First-principles data

cubic Y2O3 in Ia-3, Hf on Y's site, on the Y site with 6 O neighbours at a mean 2.28 Å, net spin 1 μB at charge 0 and 0 μB at charge -1, in a metastable form at charge -1
functional: DD-r²SCAN
remark: a lower electronic state was found; the host also self-traps holes; such values missed their lab check
Eem for hole capture at q = -1 (vertical, if radiative): 5.50 eV

ordered Hf₀.₅Zr₀.₅O₂ in Pc, V_O–Sc_Hf, at an O site coordinated by 2 Hf and 2 Zr (mean distance 2.19 Å), magnetic moment 1 μB in charge state 0 and 0 μB in charge state -1, metastable configuration in charge state 0
functional: HSE06
remark: the host also self-traps holes; such energies were too low in their lab check
Eem for hole capture at q = -1 (vertical, if radiative): 3.15 eV
vertical photoionization energy for hole emission from charge state 0: 4.99 eV

diamond cubic Si in Fd-3m, S on Si's site next to Se on Si's site, net spin 1 μB at charge +1 and 0 μB at charge 0
functional: r²SCAN
remark: depends on the cell's size; such energies were too low in their lab check
vertical emission energy for radiative electron capture at charge state +1: 0.09 eV
vertical excitation energy from the defect level to the CBM, initial charge state 0: 0.11 eV
Eem for hole capture at q = 0 (vertical, if radiative): 0.66 eV
vertical photoionization energy for hole emission from charge state +1: 0.68 eV

rutile TiO2 in P42/mnm, Ir on Ti's site, net spin 3 μB at charge +2 and 2 μB at charge +1
functional: HSE06
remark: depends on the cell's size; such energies were too low in their lab check
vertical emission energy for radiative electron capture at charge state +2: 1.53 eV
vertical excitation energy from the defect level to the CBM, initial charge state +1: 3.22 eV

wurtzite ZnO in P63mc, Ga on Zn's site next to a vacancy of Zn, net spin 1 μB at charge 0 and 0 μB at charge -1
functional: HSE06
remark: such energies were too low in their lab check
vertical emission energy for radiative electron capture at charge state 0: 0.88 eV
vertical excitation energy from the defect level to the CBM, initial charge state -1: 2.29 eV
Eem for hole capture at q = -1 (vertical, if radiative): 0.25 eV
vertical photoionization energy for hole emission from charge state 0: 1.67 eV

baddeleyite (ZrO₂), Nᵢ center, spin magnetic moments of 1 and 0 μB in charge states +2 and +1, respectively
functional: r²SCAN
remark: such energies were too low in their lab check
vertical emission energy for radiative electron capture at charge state +2: 0.90 eV

zinc-blende GaP in F-43m, Ni on Ga's site, net spin 2 μB at charge -1 and 1 μB at charge -2
functional: HISS
remark: such values missed their lab check
vertical emission energy for radiative electron capture at charge state -1: 0.53 eV
vertical excitation energy from the defect level to the CBM, initial charge state -2: 0.86 eV
Eem for hole capture at q = -2 (vertical, if radiative): 1.68 eV
vertical photoionization energy for hole emission from charge state -1: 2.02 eV

InGaZnO₄ in P2/m, N_O–Li_Zn, with an ordered cation distribution, O site with local environment 2 Ga + 2 Zn, mean neighbour distance 2.03 Å, net spin moment 2 μB when the charge is +2 and 1 μB when it is +1, in a metastable geometry when it is +2
functional: HISS
remark: one charge is never the lowest (negative U); such values missed their lab check
vertical emission energy for radiative electron capture at charge state +2: 0.89 eV
vertical photoionization energy for hole emission from charge state +2: 3.16 eV